Within DFT (PBEsol), rhombohedral copper germanide (Cu5Ge) in R32, #155 (+0.8% biaxial strain in the (0001) plane) (remark: without LO-TO splitting) is found to have a maximum zone-center phonon frequency (no LO-TO splitting) of 249 cm⁻¹.

Within PET-MAD-S 1.6 (machine-learned potential), rhombohedral Li2RbSbBr6 in R-3, #148 (+1.6% biaxial strain in the (0001) plane) is found to have a mean atomic volume of 35 Å^3/atom.

orthorhombic Mn-Ga-Al compound Mn3Ga2Al in Cmmm, #65 was studied in DFT (PBEsol), where its mean density of states in a window of roughly ±0.2 eV centred on E_F equals 0.496 states/eV per atom, its spin polarization near the Fermi level equals -33.47 % and its maximum spin magnetic moment on a single atom equals 2.435 Bohr magnetons.

cubic CoBa2SbO6 in Fm-3m, #225 was studied in PET-OMat-S (machine-learned potential) (remark: not the ground state), where its wavenumber of the lowest-lying optical phonon at the Brillouin zone centre (negative if imaginary) equals 121.5 cm⁻¹.

NaBaAgSnS4 in I-4 was studied in DFT (PBEsol), where its bulk elastic modulus equals 40 GPa.

orthorhombic niobium zirconium titanium nitride (NbZrTi2N4) in Pmm2, #25 was studied in DFT (PBEsol), where its bulk elastic modulus equals 293 GPa.

orthorhombic Ti-V-Ni-Pd compound Ti5VNiPd in Pmm2, #25 (+4.5% biaxial strain in the (100) plane) was studied in rMS-RPBEl, where its mean density of states in a window of roughly ±0.2 eV centred on E_F equals 1.196 states/eV per atom, its strain-induced change in total energy equals 46.24 meV/atom and its half-trace of the in-plane stress tensor (compression negative) equals 9.815 GPa.

Within rVV10, trigonal HfSSe in P3m1, #156 (at 2 GPa) (remark: without LO-TO splitting) is found to have a maximum zone-center phonon frequency (no LO-TO splitting) of 316 cm⁻¹.